Calculated properties

Al6CuNi3Co2 (Cm)
functional: EAM (force field)
K0: 102 GPa

CsCl-type AlRu
functional: DFT-PBEsol
K0: 221 GPa
experiment: bulk modulus 208 GPa